Computed values

r2SCAN meta-GGA run on MgBe2P2 [P-3m1], on the lattice of MgBe2As2 finished: calculated Eg = 1.19 eV
r2SCAN meta-GGA run on Zr2PdNiZn2In2 [P-4m2] finished: E_form = -0.42 eV atom⁻¹
HISS run on GaBAsSb [Cc] finished: calculated smallest valence-to-conduction band gap at the same k-point = 1.154 eV, hole effective mass (harmonic mean over directions) = 0.167 m₀
r2SCAN+D3(BJ) run on CsNa2H2F [Immm] finished: one-third of the trace of the high-frequency dielectric tensor = 2.631, polarization-averaged long-wavelength refractive index = 1.622
PET-OMat-S (machine-learned potential) run on Nb3Mo3NiAl [Pmm2] finished: E_form = -0.11 eV atom⁻¹
r2SCAN meta-GGA run on CrNb2CN2 [Immm], -1.5% biaxial strain in the (010) plane finished: V/N = 10.2 A^3/atom
GFN1-xTB (tight binding) run on TiMoSSe3 [P3m1], +1.6% biaxial strain in the (0001) plane (remark: doubtful: it relaxed to a cell whose proportions differ from the given one's by over 8%; without LO-TO splitting) finished: highest Γ-point phonon frequency = 301 cm⁻¹
HSE06 hybrid DFT run on K2RuClBr5 [I4mm] finished: V/N = 31.5 A^3/atom
WC run on MnCoNiZn [F-43m] finished: V/N = 11.4 A^3/atom
GGA-PBEsol run on Mo2Pt3Ni [P-6m2] finished: V/N = 14.4 A^3/atom
HSE06 hybrid DFT run on MoIr [P-6m2] finished: electronic density of states near the Fermi level (within about 0.2 eV) = 0.607 states/eV per atom, average Fermi velocity = 7.131 10⁵ m/s
TASK run on LiMgAuSe2 [Pccm] finished: hole effective mass (harmonic mean over directions) = 0.825 m₀
GGA-PBEsol run on Sr2TiPbO6 [Fm-3m] finished: E_form = -2.45 eV atom⁻¹
GGA-PBEsol run on SrNiH6 [R-3m] finished: C13 = 25.57 GPa, C33 = 63.65 GPa, C44 = 24.63 GPa, polycrystalline Poisson's ratio ν (Hill average) = 0.240, polycrystalline longitudinal elastic wave velocity vl = 4.618 km s⁻¹, speed of sound (shear waves, polycrystal) = 2.702 km s⁻¹
PET-MAD-S 1.6 (machine-learned potential) run on FrRb2Ag3As2 [R-3m] finished: V/N = 31.8 A^3/atom
vdW-DF-C09 run on SrCaO2 [I41/amd] finished: V/N = 15.2 A^3/atom